Q: What does DFT (r2SCAN) give for a Zn atom (bonded to 4 O; 3.47 Å from the defect) at an O vacancy holding two H (charge +2; as one H on metal and a hydroxyl; the missing O was bonded to 3 In and 1 Zn; nearest metals Zn at 1.7 Å, In at 2.2 Å, In at 2.3 Å, In at 2.5 Å and Zn at 3.0 Å) in am-InGaZnO4 (remark: such values missed their lab check; a learned potential made the glass)?
A: The quadrupole coupling C_Q of ⁶⁷Zn is -12.2 MHz and the field-gradient asymmetry η is 0.36.